According to LAK on r2SCAN geometries, a Zn atom (bonded to 4 O; 3.97 Å from the defect) at an O vacancy (charge +2; the missing O was bonded to 1 In, 1 Ga and 2 Zn; nearest metals Ga at 2.4 Å, In at 2.5 Å, Zn at 2.5 Å, Zn at 2.8 Å and Ga at 3.2 Å) in low-density amorphous InGaZnO$_{4}$ (5.53 g/cm³) (remark: such values missed their lab check; a learned potential made the glass; the sign means little, as η is near 1) has a ⁶⁷Zn quadrupole coupling constant (C_Q) of 16.4 MHz.